The initial uptake of tricarbonyl(trimethylenemethane)ruthenium after the inhibitor 1-hexyne (100 Pa; a full layer wherever it stays) on bare Ru(0001) vs. methylated a-SiO2 as a SiOCH model (2.8 nm⁻² Si-CH3, 1.4 nm⁻² OH) (p_precursor = 10 Pa) was studied in transition-state theory on r2SCAN+rVV10 (no better than guessing on published processes) (remark: this method missed its lab check on sticking probabilities; first steps on ideal surfaces, not a film's selectivity; one patch of a glass that a learned potential made; the limits are for a further step that takes 1 s or no time; the slab may have a lower form; this approach missed its lab check on selectivity; uptake on Ru(0001) may be too low; uptake on SiOCH may be too low), where its lower limit of log10 of the uptake rate on Ru(0001) over that on SiOCH (250 °C) equals -69.1, its lower limit of log10 of the uptake rate on Ru(0001) over that on SiOCH (350 °C) equals -58.1, its upper limit of log10 of the uptake rate on Ru(0001) over that on SiOCH (250 °C) equals -67.7 and its upper limit of log10 of the uptake rate on Ru(0001) over that on SiOCH (350 °C) equals -54.8.